First-principles data

V$_5$W$_2$Al (#139) / DFT-r2SCAN / elastic constant (C11): 328 GPa / elastic constant (C12): 160 GPa / elastic constant (C13): 164 GPa / elastic constant (C33): 330 GPa / elastic constant (C44): 97.8 GPa / elastic constant (C66): 103 GPa
Li$_5$S$_2$Cl (#14) / r²SCAN shifted to the HSE06 gap / refractive index at 589 nm (along c): 1.89 / refractive index at 589 nm (along b): 1.89 / refractive index at 589 nm (perpendicular to the bc plane): 1.90